Formula  System  Theory  Remark  Average ΔE of reaction over the coverage range from zero to the present coverage [eV]  Interval-averaged reaction energy (coverage from 0.9/nm² to the current coverage) [eV]
initially bare CoSi2(111), ending in a Si-Co-Si trilayer, after adsorbing 3.6 F per nm²  reaction 1/2 F2(g) → F(surface), 1.10 nm² cell  RPBE//r2SCAN+rVV10  not checked against measurements  -3.52  -3.54